Simulation summary

Task: estimate the r2SCAN+rVV10 result for Hf_Al substitutional defect at the 180° DW on (21-30) in wz-AlN (charge state +1, one defect per 82 Å² of an IDB* kinked every 2½ cells, wall step displacing the kinks, +2% biaxial strain perpendicular to the polarization) (remark: not checked against measurements; uncorrected for its images' field, which can attract the wall).
Answer: energy barrier for the DW to step through the point defect, easy direction of motion 0.583 eV, activation energy of the single wall step that crosses the defect, taken in the harder direction 0.590 eV, maximum cumulative energy rise as the domain wall passes the defect, easier direction 0.948 eV and highest overall energy barrier for domain-wall motion past the defect in the harder direction 0.955 eV

Task: estimate the r2SCAN ΔSCF on r2SCAN+rVV10 geometries result for TiN(111), with a full layer of O in the places of the next N (remark: its lab check passed, but had no case like this; an idealized termination; its calibration, in a metal, may not carry over).
Answer: Fermi-referenced Ti 2p3/2 binding energy of the interior line in the bulk, calibrated using one measured line 454.73 eV

Task: estimate the r2SCAN with semicore states result for an O atom (bonded to 2 In and 2 Zn at 2.00 to 2.18 Å) in a-InGaZnO4 (low density, 5.24 g/cc) (pristine structure from quench run 8) (remark: such values missed their lab check; a learned potential made the glass).
Answer: ¹⁷O NMR quadrupolar coupling parameter C_Q -2.52 MHz

Task: estimate the optB88-vdW//rev-vdW-DF2 result for the reaction Pt(acac)2(g) + 1/3 Si3H8(g) → PtSi(s) + 2 CH3C(O)CHCCH2(g) + 1/3 H2(g) + 2 H2O(g) (acac: acetylacetonate) (remark: this method missed its lab check, putting depositions too far uphill).
Answer: electronic energy change of the reaction, ΔE 0.96 eV, Gibbs free energy of reaction at 200 °C and 1 bar partial pressure of each gas -1.63 eV, Gibbs free energy of reaction at 300 °C and 1 bar partial pressure of each gas -2.14 eV and Gibbs free energy of reaction at 400 °C and 1 bar partial pressure of each gas -2.64 eV

Task: estimate the PBEsol ΔSCF on r2SCAN+rVV10 geometries result for a Si atom (bonded to 2 H and 2 Cl, and to 3 Mo of the surface) of intact adsorbed SiH2Cl2 on pristine molybdenum (110) substrate (surface coverage 0.89 nm⁻²) (remark: its lab check passed, but had no case like this; at best metastable, as a reacted form is lower).
Answer: Si 2p3/2 binding energy (referenced to the Fermi level, calibrated to one measured line) 101.01 eV

Q: What does r2SCAN+rVV10 give for polar orthorhombic (Pca21) HfO2 with Y on 12.5% of the cation sites and Ta on 12.5% of the cation sites (stress-free, one quasi-random Hf24Y4Ta4O64 cell, uniform polarization reversal through the tetragonal structure) (remark: not checked against measurements)?
A: The ferroelectric switching barrier is 58.3 meV per formula unit, the total energy change on polarization reversal with the dopant configuration frozen is -2.4 meV per formula unit and the ferroelectric polarization Ps along c, half of the total reversal 2P_s is 53.2 μC/cm².

Q: What does harmonic transition-state theory on optB88-vdW//rev-vdW-DF2 give for SiCl2I2(ads) → SiClI2(ads) + Cl(ads) on hexagonal MoSi2(10-11) (Si termination) (remark: the same calculation in rev-vdW-DF2 missed its lab check on barriers; an earlier saddle may be higher)?
A: The log10 of the forward rate constant in s⁻¹ at 200 °C is 8.1, the log10 of the forward rate constant in s⁻¹ at 300 °C is 9.0, the log10 of the forward rate constant in s⁻¹ at 400 °C is 9.6 and the log10 of the reactive sticking coefficient at 300 °C is -2.0.

Q: What does rev-vdW-DF2 give for Hf substituting for one Si atom at a depth of 2.6 Å in Si-terminated RhSi(011) (MnP structure) (crystal axes b, a, c in order of increasing length) (remark: this method missed its lab check on pure metals; reference state: a whole plane shifted sideways, so it may depend on the slab's size)?
A: The solute segregation energy (zero at the corresponding site 4.2 Å deep, negative where this site is more stable) is -0.88 eV.

Task: estimate the r2SCAN-D4//ωB97X-D3(BJ) result for gaseous CH2=C=O (name: ketene) (remark: this method's mean absolute error is over its lab check's limit; the ion is at best metastable).
Answer: adiabatic electron affinity -0.19 eV

Q: What does r2SCAN+rVV10 give for the band of the rock of CH3 bonded to C (mixed with the skeletal bend at C bonded to three C and N; the 4th highest in wavenumber of 4 such; one mode per cell) at the reacting site after the step O-H* + Mo(NtBu)2(NMe2)2 → O-Mo(NtBu)2(NMe2)* + HNMe2 on α-cristobalite SiO2(101) surface with 4.9 single silanol groups per nm² (1.6 nm² supercell) (remark: the product may have lower forms; less sure, as it couples to atoms that were held)?
A: The relative contribution of the named vibration to the band is 21 %.

Task: estimate the HSE06 + Boltzmann transport with a constant mean free path result for monoclinic RhBi2 (geometry optimized at the r²SCAN level, axis convention b < a < c) (remark: the same calculation in r2SCAN missed its lab check; so anisotropic that a polycrystal's value can lie far from the mean).
Answer: orientation-averaged normal Hall coefficient at 295 K (low field, negative for n-type conduction) -18.2 ×10⁻¹⁰ m³/C

Q: What does r2SCAN+rVV10//rev-vdW-DF2 give for CCCHCHCHCHCHO on Cu(111) (remark: the same calculation in rev-vdW-DF2 missed its lab check)?
A: The formation energy relative to CH4(g), H2O(g) and H2(g) is 10.38 eV.

Q: What does HSE give for B_i diffusion in monoclinic hafnium dioxide [No. 14] (path: the lowest for long-range travel along one line, charge +3) (remark: a rival form or path lies close; not checked against measurements)?
A: The ΔP_min, lowest principal value of the transition-state elastic dipole tensor less the orientational average of the ground-state one (P > 0 for expansion) is -14.1 eV, the second-largest eigenvalue of the migration dipole tensor P_sad − ⟨Pgs⟩, ground state averaged over its orientations, positive sign for dilation is -5.5 eV and the largest eigenvalue of ΔPij = Pij(saddle) − ⟨Pij(ground state)⟩ averaged over orientations (positive for lattice expansion) is 5.9 eV.

Task: estimate the RPBE//rev-vdW-DF2 result for the reaction Al(CH3)(Cp)* → Al(CH3)* + (Cp)* on Al/Ni-terminated NiAl(110) (remark: this method puts whole depositions too far uphill).
Answer: energy change of the surface reaction, each species adsorbed on its own 0.10 eV

Q: What does rev-vdW-DF2 give for SiMe2Cl2 adsorbed on bare Ru(0001) (not dissociated, surface concentration 0.99E14 cm-2) (remark: at best metastable, as a reacted form is lower in r2SCAN+rVV10)?
A: The shortest bond length between an Cl atom of the adsorbate and an Ru atom of the surface is 2.62 Å.

Q: What does a collision-limit estimate on ωB97M-V//PBE0-D3(BJ) give for the gas-phase reaction [AlH2(OH)]2 → 2 AlH2(OH) (remark: not checked against measurements)?
A: The log10(k∞,max/s⁻¹) at 200 °C is -6.2, the log10(k∞,max/s⁻¹) at 300 °C is -1.8 and the log10(k∞,max/s⁻¹) at 400 °C is 1.2.

Task: estimate the r2SCAN+rVV10 result for the reaction Mg* + 2 F* + CH3OH(g) → Mg vacancy + MgF(OCH3)(g) + HF(g) at a top Mg atom (originally bonded to 5 F) on MgF2 (110) surface (surface unit cell of 1.58 nm²) (remark: this method missed its lab check on which materials etch).
Answer: total reaction energy per atom removed 6.87 eV

Task: estimate the PBEsol ΔSCF on r2SCAN geometries result for interstitial Ge in zinc-blende SiGe [F-43m] (an ordered alloy, charge 0, atom: Ge with 4 Si at 2.38 to 2.57 Å and 1 Ge at 2.61 Å, bonded to the defect's own Ge) (remark: such values missed their lab check; metastable, as the same atoms form a lower defect; one k-point can split like atoms by about 0.3 eV).
Answer: Ge 2p binding energy shift with respect to the pristine bulk 0.21 eV

Task: estimate the r²SCAN result for an In atom (bonded to 6 O; 2.38 Å from the defect) at interstitial H (charge +1; as a hydroxyl; nearest metals In at 2.4 Å, In at 2.6 Å, In at 2.7 Å, In at 2.7 Å and Ga at 2.9 Å) in amorphous In-Ga mixed oxide with a molar In-to-Ga ratio of 2:1 (remark: such values missed their lab check, which had only other elements; a learned potential made the glass; the sign means little, as η is near 1).
Answer: C_Q (e²qQ/h) of ¹¹⁵In -89 MHz and quadrupolar asymmetry parameter ηQ 0.94

Task: estimate the r2SCAN + T-matrix result for Er on Si's site in diamond cubic Si [Fd-3m] (charge +1, Er relaxed off the site) (remark: not checked against measurements; rough, as its electronic state depends on the k-points; sensitive to a small gap between the defect's levels).
Answer: ν_res for phonon scattering 1.3 THz

Task: estimate the HSE06 on r2SCAN geometries result for a Ga atom (bonded to 5 O; 3.75 Å from the defect) at an O vacancy holding one H (charge -1; as H on metal; the missing O was bonded to 2 In and 2 Zn; nearest metals Zn at 2.0 Å, Zn at 2.1 Å, In at 2.1 Å, In at 2.3 Å and In at 3.7 Å) in amorphous multicomponent oxide with In, Ga and Zn cations in a mole ratio of 5:1:6 (remark: such values missed their lab check; a learned potential made the glass; metals trap two of the electrons, and in HSE06 such forms are almost never as stable as charge +1; includes a lasting rearrangement of the glass; the sign means little, as η is near 1).
Answer: quadrupole interaction constant C_Q of the ⁷¹Ga nucleus -15.8 MHz

Q: What does HSE give for Al migration by the vacancy mechanism in MgO [Fm-3m] (path: the lowest for long-range travel, on Mg's site, paired with a vacancy of Mg, charge -1) (remark: a rival form or path lies close; not checked against measurements)?
A: The ΔP_min, lowest principal value of the transition-state elastic dipole tensor less the orientational average of the ground-state one (P > 0 for expansion) is 1.5 eV, the second-largest eigenvalue of the migration dipole tensor P_sad − ⟨Pgs⟩, ground state averaged over its orientations, positive sign for dilation is 6.1 eV and the largest eigenvalue of ΔPij = Pij(saddle) − ⟨Pij(ground state)⟩ averaged over orientations (positive for lattice expansion) is 12.2 eV.

Q: What does r²SCAN give for a Ga atom (bonded to 4 O; 3.71 Å from the defect) at interstitial H (charge -1; as a hydroxyl; nearest metals Ga at 2.4 Å, In at 2.5 Å, Ga at 2.8 Å, Ga at 2.9 Å and In at 3.0 Å) in amorphous In-Ga-Zn oxide (In:Ga:Zn = 1:2:1) (remark: not checked against measurements; a learned potential made the glass; it may ionize in a larger cell; metals trap two of the electrons, and in HSE06 such forms are almost never as stable as charge +1; includes a lasting rearrangement of the glass; without the cell's charged background, about 0.2 eV higher per unit of positive charge; with the core hole its sign may differ)?
A: The Ga 1s BE shift (initial state only) vs. mean Ga BE of the defect-free film is -0.11 eV and the initial-state ΔBE(Ga 1s) vs. the same atom without the defect is 0.02 eV.

Q: What does transition-state theory on optB88-vdW//r2SCAN+rVV10 (no better than guessing on published processes) give for the initial uptake of bis(cyclopentadienyl)ruthenium after the inhibitor butanethiol (100 Pa; a full layer wherever it stays) on uncovered TiN(100) vs. amorphous Si3N4 functionalized with NH2 at 4.3/nm² and NH at 4.3/nm² (p_precursor = 10 Pa) (remark: r2SCAN+rVV10 missed its lab check on sticking probabilities; first steps on ideal surfaces, not a film's selectivity; one patch of a glass that a learned potential made; the slab has a lower form; this approach missed its lab check on selectivity; uptake on TiN(100) is rough)?
A: The decimal log of the ratio of uptake rates on TiN(100) and on Si3N4 at 150 °C is -45.6, the decimal log of the ratio of uptake rates on TiN(100) and on Si3N4 at 250 °C is -36.7 and the decimal log of the ratio of uptake rates on TiN(100) and on Si3N4 at 350 °C is -30.6.